[Sn(NH3)5]2+ (solvent: water) (roughly square pyramidal, singlet) was studied in ωB97M-V/SMD//B3LYP-D4 with no outer waters, where its lowest Wiberg bond order from Sn to ammonia equals 0.29 and its highest Wiberg bond order from Sn to ammonia equals 0.42.